First-principles data

β-Si₃N₄ (P6₃/m), B_{Si}-Hᵢ associate, charge -1, spin 1/2, about C1 symmetry, nucleus: N with 3 Si at 1.73 to 1.76 Å, 2.46 Å from the atom with the most spin by r2SCAN on HSE06 geometries (remark: this charge is never the stable one) -> ¹⁴N NQCC -2.27 MHz, site spin magnetisation (Voronoi-cell integration) 0.043 electrons
gaseous NH3⁺, doublet, cation of: ammonia by ωB97X-D3(BJ) -> harmonic normal-mode frequency no. 1 of 6 counted from the lowest 870 1/cm, harmonic normal-mode frequency no. 2 of 6 counted from the lowest 1536 1/cm, harmonic normal-mode frequency no. 3 of 6 counted from the lowest 1536 1/cm, harmonic normal-mode frequency no. 4 of 6 counted from the lowest 3369 1/cm, harmonic normal-mode frequency no. 5 of 6 counted from the lowest 3541 1/cm, harmonic normal-mode frequency no. 6 of 6 counted from the lowest 3541 1/cm
molecular O₂ interstitial defect in low-density a-InGaZnO₄ (4.75 g/cc), cavity-adjacent position occupied in the 0 charge state by spin-triplet O₂, both O atoms uncoordinated by metal, εF at the CBM, chemical potential taken from O₂ gas by HISS (remark: a learned potential made the glass; not checked against measurements, and a related check on crystals missed; without dispersion; one site in one model; includes a lasting rearrangement of the glass) -> formation energy of the defect in the -2 charge state -1.02 eV
Pt₂LaB₂C (I4/mmm), r²SCAN geometry by r2SCAN + Boltzmann transport with a constant mean free path (remark: this method missed its lab check) -> apparent carrier concentration from the magnitude of the mean Hall coefficient at 295 K 2.54 ×10²² cm⁻³, Hall mobility per nanometre of carrier mean free path (T = 295 K) 1.91 cm² V⁻¹ s⁻¹
diffusion of the Co vacancy along the Σ9 (221)[1-10] symmetric tilt grain boundary in fluorite CoSi2 by RPBE (remark: not checked against measurements) -> diffusion barrier along [11̄0] 0.96 eV, diffusion barrier along [114̄] 1.83 eV, lowest activation energy for migration along the boundary minus that in the bulk -1.36 eV, migration barrier in the easiest direction minus the bulk's, plus the segregation energy -2.12 eV
CH₃C(CH₃)O on the Al-terminated (110) surface of Al₃Ti by r2SCAN+rVV10//rev-vdW-DF2 (remark: the same calculation in rev-vdW-DF2 missed its lab check) -> binding energy to the surface (negative if bound) -1.22 eV, formation energy taking CH₄(g), H₂O(g) and H₂(g) as reference states 2.01 eV
an adlayer of CH3 on Hf/N-terminated HfN(100), 1.03 nm² cell by rev-vdW-DF2 (remark: not checked against measurements) -> adsorption energy per adsorbate averaged over the adlayer, 1.0 per square nanometre, negative if bound -2.48 eV, adsorption energy per adsorbate averaged over the adlayer, 2.9 per square nanometre, negative if bound -2.48 eV, adsorption energy per adsorbate averaged over the adlayer, 4.9 per square nanometre, negative if bound -2.48 eV, adsorption energy per adsorbate averaged over the adlayer, 5.8 per square nanometre, negative if bound -2.42 eV, adsorption energy per adsorbate averaged over the adlayer, 7.8 per square nanometre, negative if bound -2.31 eV, adsorption energy per adsorbate averaged over the adlayer, 8.8 per square nanometre, negative if bound -2.24 eV
reaction AlCpI2* → AlCpI* + I* on Al/Sc-terminated Al3Sc(111) by optB88-vdW//rev-vdW-DF2 (remark: this method puts whole depositions too far uphill) -> ΔE of reaction with adsorbates at infinite separation -0.03 eV
quartz (SiO₂) (P3₂21), N_{O}-Hᵢ associate, charge +1, C1 symmetry, atom: the defect's N, with 1 H and 2 Si as neighbours by r2SCAN -> largest principal self-force constant with all other atoms frozen 48.9 eV/Å², on-site force constant along the intermediate principal axis (all other atoms fixed) 34.7 eV/Å², lowest eigenvalue of the single-atom Hessian (all other atoms frozen) 9.08 eV/Å²
one B atom on pristine 2D SiO₂ (freestanding hexagonal bilayer), at its deepest site by rev-vdW-DF2 on r2SCAN+rVV10 geometries -> total magnetic moment 1 Bohr magnetons
amorphous TiO2 with 4.1 OH per nm², (1,3-cyclohexadiene)(p-cymene)ruthenium adsorbed, 1.46 nm² cell by rev-vdW-DF2//r2SCAN+rVV10 (remark: not checked against measurements; one patch of a glass that a learned potential made) -> energy change on adsorption of the intact molecule (negative if bound) -1.13 eV
gas-phase reaction Ti(iPr)(OMe)3 → TiH(OMe)3 + propene by ωB97M(2)//PBE0-D3(BJ) (remark: not checked against measurements) -> one-step activation enthalpy at 298 K 147.4 kJ/mol